Simulation summary

* TlBa$_{2}$BiS$_{4}$ (Cm, No. 8): r2SCAN+rVV10 electron effective mass 0.31 electron masses
* NaGe$_{3}$P$_{3}$ (Pmc2$_{1}$, No. 26): r²SCAN electron effective mass 0.42 electron masses
* indium phosphate (InPO$_{4}$) (I4$_{1}$/amd, No. 141): r²SCAN electron effective mass 0.38 electron masses
* LiSbSe$_{2}$ (Fd$\bar{3}$m, No. 227): r²SCAN electron effective mass 0.29 electron masses
* CaLu2Te4 (P2/m): r2SCAN+rVV10 electron effective mass 0.36 electron masses
* TlAuO$_{2}$ (Cmcm, No. 63): r²SCAN electron effective mass 0.54 electron masses
* CaGa2Ge2O8 (P21/c): r²SCAN electron effective mass 0.42 electron masses
* Y$_{2}$CBr$_{2}$ (R$\bar{3}$m, No. 166): r²SCAN electron effective mass 0.56 electron masses
* Sb2OS2 (P21/m): r²SCAN electron effective mass 0.32 electron masses
* M-yttrium niobate: r²SCAN electron effective mass 1.86 electron masses
* K$_{3}$Ag$_{3}$Bi$_{2}$ (R$\bar{3}$m, No. 166): r2SCAN+rVV10 electron effective mass 0.26 electron masses
* LaCd$_{2}$SbO$_{6}$ (Pc, No. 7): r²SCAN electron effective mass 0.31 electron masses
* α-bismuth monobromide: r2SCAN+rVV10 electron effective mass 0.25 electron masses
* polonium dioxide (PoO$_{2}$) (P$\bar{3}$m1, No. 164): r2SCAN+D4 electron effective mass 0.93 electron masses
* CaTiN2 (P4/nmm): r²SCAN electron effective mass 0.35 electron masses
* Na$_{4}$OI$_{2}$ (I4/mmm, No. 139): r2SCAN+rVV10 electron effective mass 0.30 electron masses